With r2SCAN, we obtain for Mo5Si (space group P4_2/mmc, no. 131) (spin-unpolarized) a volume per atom of 15.0 Å³/atom.
Calculations on LaO4Sr3 (space group Pm-3m, no. 221) with r²SCAN+rVV10 yield a volume per atom of 16.8 Å³/atom.